DFT results

According to r2SCAN, Al_Ga with added F near the a-HfO₂/a-InGaZnO₄ interface (distance from interface 1 into the amorphous InGaZnO₄: 2.9 Å) (remark: one site in one model; not checked against measurements) has an E_bind of F (isolated-atom reference, positive = stable against loss of the atom), same charge +1 with and without the atom of 2.70 eV, an E_bind of F (isolated-atom reference, positive = stable against loss of the atom), same charge 0 with and without the atom of 2.68 eV and a fluorine binding energy (positive when bound, relative to the free atom) for EF at the top of the valence band of amorphous InGaZnO₄ of 2.70 eV.
According to HISS, N on O's site with added F near the interface of amorphous SiO2 on amorphous InGaZnO4 (model 2) (1.5 Å into the amorphous InGaZnO4 from interface 1) (remark: one site in one model; the defect moves or rebonds away from this site; an unsure charge correction; includes a wider rearrangement of the stack; its depth differs with its charge; not checked against measurements) has an E_bind of F (isolated-atom reference, positive = stable against loss of the atom), same charge +4 with and without the atom of 3.44 eV.